Computed values

Q: What does DFT-r2SCAN give for ZnSiP2 [P-4m2]?
A: The first-step mass loss due to Zn release is 42.1 %.

Task: estimate the DFT-r2SCAN result for HgZnO2 [R-3m].
Answer: first-step mass loss due to Zn release 21.9 %

Q: What does DFT-r2SCAN give for zinc rhodium oxide (Zn$_{2}$RhO$_{4}$) [Imma]?
A: The first-step mass loss due to Zn release is 43.9 %.